## Y2IrAuC in P4/mmm, #123, 197Au Mössbauer resonance
r2SCAN meta-GGA results
Mössbauer quadrupole splitting of gold: -0.99 mm/s
gold electric field gradient (V_zz): -9.34 ×10²¹ V/m²
EFG asymmetry parameter η at the Au site: 0.00

## MgAuZn4 in Cmcm, #63, 197Au Mössbauer resonance
r2SCAN meta-GGA results
Mössbauer quadrupole splitting of gold: 1.56 mm/s
gold electric field gradient (V_zz): 14.7 ×10²¹ V/m²
EFG asymmetry parameter η at the Au site: 0.15